DFT results

| crystal | system | functional | remark | result |
|---|---|---|---|---|
| the aqueous cleavage of the Si-O bond of Si(CH3)2(OH)-OSi(OH)3 (a cluster model of a low-k organosilicate) by HF with H3O⁺ | 3 further explicit waters, etchant at 1 mol/L, its parts already together, direct path with no adduct | ωB97M-V/SMD//B3LYP-D4 | this method missed its lab check | electronic energy of the transition state relative to the separated reactants (Si-F forms, Si-O breaks and 3 H transfers) 8.8 kJ/mol |
| HOCl oxidation of the Si–H bond of the Si model cluster Si(SiH3)3–H in water | concerted oxidation with 3 additional explicit waters, etchant concentration 1 mol L⁻¹ | ωB97M-V/SMD//B3LYP-D4 | this method missed its lab check | electronic energy of the transition state relative to the separated reactants (Si-O forms, H-O forms, Si-H breaks, O-Cl breaks and H transfer) 97.0 kJ/mol |